Simulation summary

InGaZnO$_{4}$ (amorphous, low density, 5.53 g/cm³), O atom (bonded to 1 Ga and 2 Zn; 3.03 Å from the defect) at an O vacancy holding one H (charge -1; as H on metal; the missing O was bonded to 1 In and 2 Zn; nearest metals Zn at 1.2 Å, In at 1.9 Å, Zn at 2.1 Å, Ga at 3.1 Å and Zn at 3.7 Å); r²SCAN (remark: such values missed their lab check; a learned potential made the glass; metals trap two of the electrons, and in HSE06 such forms are almost never as stable as charge +1; includes a lasting rearrangement of the glass); quadrupole coupling C_Q of ¹⁷O 4.70 MHz; field-gradient asymmetry η 0.40